According to PBEsol (on a learned potential's structures, which DFT didn't relax again where its forces were small, with any size correction from that potential's own relaxations), Na3NO4 [R3c] (ion: Na, by: vacancy, directions: 1) has a migration barrier for vacancy-mediated Na diffusion of 0.01 eV.